Task: estimate the r²SCAN result for Al<sub>6</sub>Ge (P2<sub>1</sub>/m, No. 11).
Answer: volume 17 Å^3/atom

Task: estimate the r²SCAN result for Ga<sub>4</sub>Cu<sub>3</sub>LiS<sub>8</sub> (P-4, No. 81).
Answer: bulk modulus B 76 GPa

Task: estimate the vdW-DF3-opt2 result for hexagonal Ge2Sb2Te5 (P-3m1).
Answer: calculated density 6.28 g/cm3, decomposition energy (negative if stable) 22 meV per atom and D(E<sub>F</sub>) 0.08 per eV per atom
In the lab, Ge2Sb2Te5 (P-3m1) shows a density of 6.441 g/cm³ (trigonal, X-ray density).

Q: What does G₀W₀@r2SCAN give for rhombohedral BiFeO3 (R3c)?
A: The spin-conserving E<sub>g</sub>^dir (G0W0/r²SCAN) is 2.91 eV, the energy separation between spin-up and spin-down conduction band edges from one-shot GW on r2SCAN is 0.00 eV, the r2SCAN+G0W0 band gap is 2.85 eV and the VBM spin splitting from G0W0 with an r2SCAN starting point is 0.00 eV.

Task: estimate the r2SCAN+U result for FeLi<sub>2</sub>F<sub>4</sub> (C2/m, No. 12) (remark: the magnetic order is undecided).
Answer: total magnetic moment per atom 0.6 μ_B/atom

Q: What does r2SCAN+rVV10 give for NbScF<sub>7</sub> (Imm2, No. 44)?
A: The enthalpy of formation is -3.7 eV per atom.

Q: What does r2SCAN+rVV10 give for CuAgBaSiSe<sub>4</sub> (I-4, No. 82)?
A: The calculated density is 5.52 g/cm3, the decomposition energy (negative if stable) is 23 meV per atom and the E<sub>coh</sub> is 4.04 eV per atom.

Task: estimate the r2SCAN+U result for NiZnCdMg<sub>4</sub>O<sub>7</sub> (R3m, No. 160).
Answer: enthalpy of formation -2.3 eV per atom

Task: estimate the r²SCAN result for the (100) surface of FeRhAl2 (I4/mmm).
Answer: workfunction 4.8 eV

Task: estimate the an independent-particle absorption spectrum (r2SCAN, shifted to HSE06's gap) result for TiBaCs<sub>2</sub>Se<sub>5</sub> (P2<sub>1</sub>, No. 4) (gap: HSE06, wavelength: 589, thickness: 500).
Answer: computed energy of the absorption threshold above the fundamental gap 0.33 eV, index of refraction at 589 nm 2.55 and Δn at 589 nm 0.207

Q: What does r2SCAN+DMFT at 600 K with a fixed double counting give for CrFe3NiAl5 (P4mm) (double counting: fixed, bands: r2scan, kelvin: 600)?
A: The magnetic-ion contribution to the states at the poorer edge of the DMFT gap (0 if there is no gap or a wide band sets it) is 0.00 %.

Task: estimate the r²SCAN result for Ni2RhIn (F-43m).
Answer: maximum local magnetic moment 0.92 Bohr magnetons, magnetisation μ<sub>0M</sub> 0.24 T, magnitude of the spin polarisation P at the Fermi energy 70 % and min(E<sub>non</sub>-FM) − E<sub>FM</sub> 28 meV per magnetic atom

Task: estimate the r²SCAN result for CoSr<sub>5</sub>P<sub>4</sub> (Cmcm, No. 63).
Answer: computed smallest valence-to-conduction band separation at the same k-point 0.51 eV

Q: What does HSE give for zinc pyrovanadate (Zn<sub>2</sub>V<sub>2</sub>O<sub>7</sub>) (P-1, No. 2)?
A: The computed smallest valence-to-conduction band separation at the same k-point is 4.16 eV.

Q: What does r2SCAN+U give for NiCoIr2O6 (Pmn21)?
A: The volume is 10 Å^3/atom.

Q: What does r²SCAN give for GaCo<sub>3</sub>Fe<sub>4</sub> (P4/mbm, No. 127)?
A: The volume is 12 Å^3/atom.

Task: estimate the GGA-PBEsol result for the MnMo(100) surface (Fd-3m, No. 227).
Answer: workfunction 3.9 eV

Task: estimate the PET-MAD, harmonic, on a structure that the potential relaxed and DFT didn't result for BaGe<sub>2</sub>O<sub>4</sub> (P2<sub>1</sub>/c, No. 14).
Answer: lowest Γ-point optical phonon frequency from a machine-learned potential (negative if imaginary) 63 cm⁻¹, MLIP highest zone-center phonon frequency without the non-analytical correction 800 cm⁻¹, minimum phonon frequency over cell-doubling q-points with a machine-learned interatomic potential (negative values denote imaginary frequencies) 39 cm⁻¹, imaginary soft-mode frequency from an ML potential (most negative value, 0 if none) 0 cm⁻¹, highest phonon frequency from a machine-learned interatomic potential 818 cm⁻¹ and ⟨ω<sub>ph</sub>⟩ (ML potential) 328 cm⁻¹

Task: estimate the r2SCAN+rVV10 result for W<sub>2</sub>ZrO<sub>7</sub> (Pc, No. 7).
Answer: volume 12 Å^3/atom

Q: What does r2SCAN+rVV10 give for Si3BP5 (P1)?
A: The computed electronic band gap is 0.3 eV.

Task: estimate the r²SCAN result for the Zr<sub>3</sub>CsF<sub>13</sub>(10-11) surface (P-3m1, No. 164).
Answer: specific surface energy 0.3 J/m^2

Task: estimate the r²SCAN result for Sc4ZrV2Fe8 (I41/a).
Answer: total magnetic moment per atom 0.6 μ_B/atom

Task: estimate the r2SCAN+rVV10 result for the Ga<sub>2</sub>Co<sub>2</sub>Fe<sub>2</sub>NbZr(111) surface (P-4m2, No. 115).
Answer: specific surface energy 2.5 J/m^2

Task: estimate the r²SCAN result for GaPt<sub>2</sub>NiFe<sub>4</sub> (I4/mmm, No. 139).
Answer: rigidity modulus 81 GPa and elastic modulus (E) 213 GPa

Q: What does r2SCAN+rVV10 give for NbSnF<sub>6</sub> (Immm, No. 71)?
A: The enthalpy of formation is -3.0 eV per atom.

Task: estimate the r2SCAN+rVV10 result for CoW<sub>2</sub>MgP<sub>4</sub> (P3m1, No. 156).
Answer: enthalpy of formation -0.5 eV per atom

Task: estimate the r2SCAN+rVV10 result for LaCu<sub>3</sub>O<sub>5</sub>C (Pmn2<sub>1</sub>, No. 31).
Answer: calculated density 4.45 g/cm3, decomposition energy (negative if stable) 93 meV per atom and E<sub>coh</sub> 5.49 eV per atom

Task: estimate the r²SCAN result for AlNi<sub>2</sub>Si (P6<sub>3</sub>/mmc, No. 194).
Answer: volume 12 Å^3/atom

Q: What does first-order quasi-harmonic phonons in HSE06 (with r2SCAN's k-mesh correction) give for MgCaTe<sub>2</sub> (R-3m, No. 166)?
A: The fraction of the positive expansion contribution compensated by NTE modes (mode Grüneisen parameter γ<sub>i</sub> < 0) at room temperature, calculated with HSE06 is 0.00 %.

Q: What does r2SCAN+U give for Cr<sub>6</sub>GaCu<sub>7</sub>O<sub>14</sub> (R-3, No. 148)?
A: The bulk modulus B is 171 GPa.

Task: estimate the r²SCAN result for V<sub>5</sub>Nb<sub>2</sub> (P6/mmm, No. 191).
Answer: total magnetic moment per atom 0.0 μ_B/atom

Q: What does HSE give for Fe<sub>2</sub>MnF<sub>8</sub> (Cmmm, No. 65)?
A: The volume is 14 Å^3/atom.